DFT results

With MS-B86bl, we obtain for HfTi$_2$N$_2$ (Immm, No. 71) a density of states within about 0.2 eV of the Fermi energy of 0.399 states/eV per atom.
With PBEsol, we obtain for Ca$_2$AuP (R3m, No. 160) an average volume per atom of 25.9 Å3/atom.
Calculations on ZrN (P$\bar{6}$2m, No. 189) with HSE06 yield a density of states within about 0.2 eV of the Fermi energy of 0.518 states/eV per atom.
Calculations on Ti2NbCu (Fm-3m) with r²SCAN+SOC yield a density of states within about 0.2 eV of the Fermi energy of 0.898 states/eV per atom and an average v$_F$ of 2.740 10⁵ m/s.
Calculations on MnZnCl$_2$ (C2/m, No. 12) with HSE06 (remark: doubtful: it relaxed to a cell whose proportions differ from the given one's by over 8%) yield a maximum local spin moment of 4.614 Bohr magnetons.
With MACE-MPA-0 (machine-learned potential), we obtain for LaZn$_2$Ge$_2$ (P$\bar{3}$m1, No. 164) an average volume per atom of 22.7 Å3/atom.
With vdW-DF-cx, we obtain for cubic SrHfO3 (Pm-3m) (at 10 GPa) an average volume per atom of 13.2 Å3/atom.
With Stillinger-Weber (force field), we obtain for Zn6SeSTe4 (I222) ((010)-plane biaxial strain: -1.6%) (remark: doubtful: it relaxed to a cell whose proportions differ from the given one's by over 8%) an average volume per atom of 24.4 Å3/atom.
Calculations on Cu$_2$SnCl$_6$ (R$\bar{3}$, No. 148) with rVV10 yield an E$_f$ of -0.89 eV per atom.
With HSE12s, we obtain for Ru$_2$HfGe$_2$ (I4/mmm, No. 139) a density of states within about 0.2 eV of the Fermi energy of 0.247 states/eV per atom.
With LAK, we obtain for Rb$_2$Na$_2$SeTe (P4mm, No. 99) an E$_f$ of -1.21 eV per atom.
Calculations on ZrTeH$_2$ (R$\bar{3}$m, No. 166) with TM (remark: doubtful: the gap is so narrow that the bands may be crossed or inverted) yield a calculated minimum direct energy gap of 0.432 eV.